## bare Cu(111), ordered monolayer of the amine C10H6F17N (R-NH2 → RNH2*, R = 1H,1H,2H,2H-perfluorodecyl), 3.64 molecules per nm², 2 per cell
optB88-vdW on rev-vdW-DF2 geometries results
remark: not checked against measurements
ΔE<sub>rxn</sub> per molecule (vs uncoated surface + gas, negative if favourable): -1.77 eV